DFT results

formula, symmetry, theory, remark, mixing energy relative to MoS3 and WS3 in the Imma structure [meV/atom]
MoWS6, C2/m, DFT (LDA), doubtful: it includes the strain energy of another functional's geometry, -1.742